DFT results

formula & space group & system & theory & remark & result \\
\hline
Y$_{2}$IrSi & No. 38 & - & HSE12 & - & calculated band gap E$_{g}$ 0.00 eV \\
Y$_{3}$PSe$_{2}$ & No. 164 & (10-10) slab, 13.8 Å thick film & rev-vdW-DF2 & doubtful: it includes the strain energy of another functional's geometry & surface energy 1.33 J m-2 \\